First-principles data

Ni3Rh4Si [I4/mmm, No. 139] by r²SCAN → interband contribution to ε2 at 3 eV 16, interband contribution to ε2 at 5 eV 5.4
Hf2ZrCoCu2Al3 [Amm2] by r²SCAN → interband contribution to ε2 at 3 eV 15, interband contribution to ε2 at 5 eV 8.2
LaSe2 [P4/nmm, No. 129] by r2SCAN+rVV10 → interband contribution to ε2 at 0.5 eV 1.1, interband contribution to ε2 at 0.75 eV 0.44, interband contribution to ε2 at 1 eV 0.50, interband contribution to ε2 at 1.25 eV 0.60, interband contribution to ε2 at 1.5 eV 0.72, interband contribution to ε2 at 2 eV 1.1
SrPt2SnSb [P2_1/m, No. 11] by r²SCAN → interband contribution to ε2 at 0.5 eV 38, interband contribution to ε2 at 0.75 eV 44, interband contribution to ε2 at 1 eV 42, interband contribution to ε2 at 1.25 eV 27, interband contribution to ε2 at 1.5 eV 23, interband contribution to ε2 at 2 eV 14
Y6InGe2Se3 [C2/m, No. 12] by r2SCAN+rVV10 → interband contribution to ε2 at 0.5 eV 34, interband contribution to ε2 at 0.75 eV 23, interband contribution to ε2 at 1 eV 19, interband contribution to ε2 at 1.25 eV 17, interband contribution to ε2 at 1.5 eV 12, interband contribution to ε2 at 2 eV 10
Mg4Cu3Au [P4/mmm] by r²SCAN → interband contribution to ε2 at 0.5 eV 36, interband contribution to ε2 at 0.75 eV 21, interband contribution to ε2 at 1 eV 27, interband contribution to ε2 at 1.25 eV 20, interband contribution to ε2 at 1.5 eV 20, interband contribution to ε2 at 2 eV 15
La2Pd6Si [Immm, No. 71] by r²SCAN → interband contribution to ε2 at 3 eV 14, interband contribution to ε2 at 5 eV 7.5
TiPd2Zn [Fm-3m, No. 225] by r²SCAN → interband contribution to ε2 at 3 eV 13, interband contribution to ε2 at 5 eV 7.4
Ca2Rh4InSb3 [P-4m2] by r²SCAN → interband contribution to ε2 at 0.5 eV 76, interband contribution to ε2 at 0.75 eV 44, interband contribution to ε2 at 1 eV 33, interband contribution to ε2 at 1.25 eV 24, interband contribution to ε2 at 1.5 eV 19, interband contribution to ε2 at 2 eV 12
Ni5GaAl4 [P4/mmm] by r²SCAN → interband contribution to ε2 at 0.5 eV 7.2, interband contribution to ε2 at 0.75 eV 2.2, interband contribution to ε2 at 1 eV 1.7, interband contribution to ε2 at 1.25 eV 3.4, interband contribution to ε2 at 1.5 eV 4.0, interband contribution to ε2 at 2 eV 6.2
Nb2MoCu [P4/mmm, No. 123] by r²SCAN → interband contribution to ε2 at 3 eV 25, interband contribution to ε2 at 5 eV 15
YCoRh2B [P4/mmm, No. 123] by r²SCAN → interband contribution to ε2 at 3 eV 13, interband contribution to ε2 at 5 eV 9.5